Computed values

[HSE06] C14H15NO2S in P-1: computed smallest direct gap = 4.15 eV, computed electronic band gap E_g with SOC included = 4.15 eV
[r²SCAN+rVV10] monoclinic BeN2H6Cl2 in P2_1/c: computed smallest direct gap = 5.97 eV
[HSE06] triclinic NaMnS2O8 in P-1: computed smallest direct gap = 2.96 eV
[HSE06] C6H6CdN4 in P-1: computed smallest direct gap = 5.65 eV, computed electronic band gap E_g with SOC included = 5.65 eV
[HSE06] monoclinic TmO2H2Br in P2_1/m (remark: 4f levels left out): computed smallest direct gap = 5.28 eV
[HSE06] BiScO3 in R3m: computed smallest direct gap = 4.65 eV, computed electronic band gap E_g with SOC included = 4.08 eV, computed minimum vertical band gap in the presence of SOC = 4.40 eV
[r²SCAN+rVV10] triclinic RbO8F6 in P-1: computed smallest direct gap = 1.80 eV
[r2SCAN] K5NbO5 in C2/c: computed smallest direct gap = 3.25 eV